Calculated properties

When Bi6MgO4(AsO4)4 (P-1) is calculated with r²SCAN + SOC, the spin splitting ΔEVB is 0.00 meV, the VB spin-splitting coefficient α is 0.00 eV Å, the spin splitting of the conduction band is 0.00 meV and the spin-splitting coefficient α for conduction electrons is 0.00 eV Å.

We ran r²SCAN + SOC on PbGe3Br8 (R-3m, rhombohedral) and found that its spin splitting ΔEVB is 0.00 meV, its VB spin-splitting coefficient α is 0.00 eV Å, its spin splitting of the conduction band is 0.00 meV and its spin-splitting coefficient α for conduction electrons is 0.00 eV Å.

We ran r²SCAN + SOC on C23H12OS2 (C2, monoclinic) and found that its spin splitting ΔEVB is 0.00 meV and its spin splitting of the conduction band is 0.00 meV.

We ran r²SCAN + SOC on GeH3SCl3 (Cm) and found that its spin splitting ΔEVB is 5 meV, its VB spin-splitting coefficient α is 0.20 eV Å, its spin splitting of the conduction band is 74 meV and its spin-splitting coefficient α for conduction electrons is 0.87 eV Å.